Computed values

According to HSE12s, CuIn3Sb2S2 (P-4m2) (remark: doubtful) has a computed lowest direct band-gap energy E_dir of 0.304 eV.
At the LDA level, Mn3FeAl4 (P4/mmm) (+3% biaxial strain in the (110) plane, other dimensions held) shows a magnetic moment of 0.77 Bohr magnetons per atom.
According to HSE06, Rb2TeO3 (P321) (+0.75% biaxial strain in the (0001) plane) has a strain perpendicular to the (0001) plane of -0.442 %.
According to HISS, AcCuF6 (C2/m) has a maximum local spin moment of 1.362 μB.
According to HSE06, Cu2HfAs2 (P-3m1) has a compression modulus of 113 GPa.
At the optB88-vdW level, BaCdMgTe3 (Cmcm) shows a computed lowest direct band-gap energy E_dir of 0.893 eV.
According to HSE06, CdSnTeO6 (P312) has a computed lowest direct band-gap energy E_dir of 3.662 eV.
According to CAM-B3LYP, YIn2AlN4 (I-4) has a computed energy band gap of 5.19 eV.
According to HSE06, RbLiZnO2 (I-4m2) has a computed lowest direct band-gap energy E_dir of 4.010 eV.
According to r2SCAN, Bi4As2Se3 (P-3m1) (-1% uniaxial strain along [1-100]) has a computed lowest direct band-gap energy E_dir of 0.673 eV.
According to HSE06, CaAl2O4 (P2_1/m) (+2.4% uniaxial strain along [100], other dimensions held) has a computed energy band gap of 6.80 eV.
At the SevenNet-0 (machine-learned potential) level, HgMg4Se2Te3 (R3m) shows an enthalpy of formation of -0.85 eV/atom.